* Bi2WO6 (bismuth tungsten oxide) (Aea2), -2.25% uniaxial deformation along [010]: DFT (r2SCAN) lowest q = 0 optical phonon frequency ν_opt (minus sign if imaginary) -31.04 cm-1, relative permittivity εr (electronic contribution, averaged over directions) 5.676, n_avg (long-wavelength limit, mean over directions) 2.382
* Mg2OS (Cm): DFT (r2SCAN) lowest q = 0 optical phonon frequency ν_opt (minus sign if imaginary) 93.32 cm-1
* SrLiBi (P6_3/mmc): DFT (PBEsol) (remark: doubtful) static dielectric constant 34
* SrAuAg (P-1): DFT (PBEsol) density of states within about 0.4 eV of the Fermi energy 0.357 states/eV per atom
* TiZrMoIr (F-43m): PET-OMat-S (machine-learned potential) incompressibility 191 GPa
* NaAsF6 (sodium hexafluoroarsenate(V)) (R-3): DFT (PBEsol) incompressibility 9 GPa
* YCuZn5 (P4/mmm): hybrid DFT (HSE06) calculated band gap Eg 0.0 eV
* LaCo2Al2B (P4/mmm): DFT (PBEsol) transverse sound velocity vt of the polycrystalline aggregate 3.622 km/s, θD^el 486.5 K